{"compound": "Ni4YAs2", "space_group": "P42/mnm, tetragonal", "method": "r2SCAN", "unscreened plasma energy of the conduction electrons [eV]": 2.92, "lowest bare plasma energy over all polarisations [eV]": 2.55, "lowest plasmon frequency [eV]": 18.66, "plasmonic quality factor −ε_1/ε_2 at 633 nm": 0.16, "solar absorptance of an opaque sample [%]": 44, "daylight transmission at 10 nm thickness [%]": 34}